We ran LDA on Ti4Cu3O12 [Im-3] and found that its electronic density of states near the Fermi level (within about 0.4 eV) is 0.298 states/eV per atom.
We ran LDA on Nb2Zn3Ga [R-3m] and found that its electronic density of states near the Fermi level (within about 0.4 eV) is 0.461 states/eV per atom.
We ran PBEsol on the point defect Zr_Ti in AlCo₂Ti [No. 123] (1-in-8 replacement) and found that its ΔE_sub is 0.62 eV.
We ran r²SCAN on the point defect Ni_Ga in NaCl-type gallium monotelluride (1-in-16 replacement) and found that its ΔE_sub is 0.42 eV.
When a (010)-oriented ZnHgSSe surface [No. 6] (t_film = 14.1 Å) is calculated with vdW-DF2, the ionisation energy is 5.83 eV.
When Zn₂Au₂MgBa [No. 164] is calculated with HISS, the calculated band-gap energy is 0.00 eV.
When Mg3SiS [Imma] is calculated with PBEsol, the electronic density of states near the Fermi level (within about 0.4 eV) is 0.193 states/eV per atom.
We ran PET-MAD-S 1.6 (machine-learned potential) on the point defect Sn_Si in A15 trimolybdenum silicide (1-in-8 replacement) and found that its ΔE_sub is 1.59 eV.
We ran PBEsol on TiCu₄SiSe₂Te₄ [No. 8] and found that its ΔH_f is -0.18 eV/atom.
When the point defect Ag_Zn (next to 1 Ca, 1 Pd and 12 Zn) in Zn₁₁PdCa [No. 2] (1-in-22 replacement) is calculated with r²SCAN, the lattice parameter a is 5.110 Å, the cell parameter along the b axis is 6.741 Å, the lattice parameter c is 6.818 Å, the average distance from the impurity site to the 14 nearest atoms is 2.908 Å and the relative change in mean atomic volume is 0.634 %.
When a (112̄0)-oriented U₂AsN₂ surface [No. 164] (t_film = 3.8 Å) is calculated with r²SCAN, the net magnetic moment μ is 0.60 Bohr magnetons per atom.
When PNF₂ [No. 36] is calculated with HSE06+D3, the bulk modulus is 15 GPa.
When a (100)-oriented Sn₃ScMg₂ surface [No. 65] (t_film = 9.0 Å) is calculated with MACE-MPA-0 (machine-learned potential), the specific surface energy is 0.61 J/m2.
When the (010) surface of UReB4 [Cmmm] (9.3 Å film) is calculated with rVV10+SOC (remark: doubtful: it includes the strain energy of another functional's geometry), the specific surface energy is 2.93 J/m2.
When K2TlPO4 [I-42m] is calculated with HSE06, the average volume per atom is 18.2 Å3/atom.
We ran MS-PBEl on Mo₆VTa₉ [No. 8] (two solute atoms near each other) (remark: doubtful: it includes the strain energy of another functional's geometry) and found that its pair association energy (negative favors association) is -0.050 eV.